DFT results

r2SCAN run on thallium(I) arsenate (P63, no. 173) finished: switching energy barrier ΔE (upper limit) = 45.0 meV per atom, polar double-well depth (upper bound) = 40.9 meV per atom, energy of the nonpolar reference structure relative to the polar phase = 40.9 meV per atom
r²SCAN+U+rVV10 run on NH4VO(PO4)·H2O (P21) finished: switching energy barrier ΔE (upper limit) = 54.1 meV per atom
r2SCAN run on Tl2CuAsO4 (P21, no. 4) finished: switching energy barrier ΔE (upper limit) = 50.7 meV per atom, polar double-well depth (upper bound) = 33.2 meV per atom, energy of the nonpolar reference structure relative to the polar phase = 33.5 meV per atom